DFT results

1. La2GeWO8 (I-4, no. 82), n-type conduction: HSE06 + spin-orbit coupling maximum PF/τ at 300 K 8.8 ×10¹⁰ W/(m K² s), maximum PF/τ at 600 K 14 ×10¹⁰ W/(m K² s), maximum PF/τ at 900 K 15 ×10¹⁰ W/(m K² s)